Calculated properties

According to r2SCAN+rVV10, orthorhombic Mn<sub>5</sub>Ge (space group Cmmm, No. 65) (remark: the magnetic order is undecided) has a highest magnetic moment on any atom of 3.67 μ_B, a saturation magnetic polarisation J<sub>s</sub> of 0.32 T and a magnitude of the spin polarisation P at the Fermi energy of 9 %.
At the r2SCAN level, tetragonal Fe<sub>6</sub>CoGa (space group P4/mmm, No. 123) shows a volume per atom of 11.9 Å³/atom.
At the GW (G0W0 from HSE06) level, tetragonal HgBeS<sub>2</sub> (space group I-42d, No. 122) (start: HSE06) shows a computed E<sub>gap</sub> of 3.15 eV.
At the r2SCAN level, triclinic Ag<sub>24</sub>Mg<sub>7</sub>VF<sub>48</sub> (space group P-1, No. 2) (remark: the magnetic order is undecided) shows a magnetization M of 0.06 μ_B/atom.
According to r2SCAN, tetragonal Ca<sub>2</sub>Pd<sub>3</sub>AuSi<sub>4</sub> (space group P-4m2, No. 115) has a volumetric mass density of 6.65 g/cm3, a decomposition energy ΔE<sub>d</sub> (compound minus competing phases) of 1 meV atom⁻¹, an atomisation energy per atom of 4.59 eV/atom and a DOS at E<sub>F</sub> of 0.45 per eV per atom.
At the HSE06 level, cubic ordered Ga<sub>0.25</sub>Al<sub>0.75</sub>P (space group P-43m, No. 215) shows a computed smallest direct gap of 2.31 eV, a computed fundamental gap including spin–orbit effects of 2.28 eV, a volumetric mass density of 2.78 g/cm3 and a decomposition energy ΔE<sub>d</sub> (compound minus competing phases) of 3 meV atom⁻¹.
At the r2SCAN level, Cr3Al2B4 (space group Immm) shows a magnetization M of 0.00 μ_B/atom.
According to r2SCAN+rVV10, rhombohedral CeNdS<sub>2</sub> (space group R-3m, No. 166) (remark: 4f moments left out) has a highest magnetic moment on any atom of 1.00 μ_B, a saturation magnetic polarisation J<sub>s</sub> of 0.00 T and a magnitude of the spin polarisation P at the Fermi energy of 0.00 %.
According to r2SCAN, monoclinic NaCuTe<sub>2</sub> (space group P2<sub>1</sub>/c, No. 14) has a formation enthalpy of -0.41 eV/atom.
At the RPBE level, the tetragonal LaRuSi (001) surface (space group P4/nmm, No. 129) shows a DFT-RPBE adsorption energy E<sub>ads</sub> of H of -0.12 eV.
At the r2SCAN level, trigonal Cu<sub>2</sub>Cd<sub>2</sub>In (space group P-3m1, No. 164) shows a magnetization M of 0.00 μ_B/atom.
According to r2SCAN, Ti3Pb (space group P63/mmc) has a volume per atom of 19.0 Å³/atom.